Simulation summary

r²SCAN+U+rVV10 predicts that a (010)-oriented orthorhombic copper chromate surface (space group Cmcm) has an ionization potential (IP) of 8.46 eV.